Simulation summary

C dangling bond (backed by three C, a C on a Si site of the top layer) with Al in place of the C near the interface of SiO2 on the polar faces of 4H-SiC (model 4), 1.1 Å into the 4H-SiC from interface 1, the Si face, (0001), of 4H-SiC against SiO2 by r2SCAN (remark: one site in one model; shallow levels aren't counted) => lowest-energy charge state throughout the 4H-SiC gap 0.00 e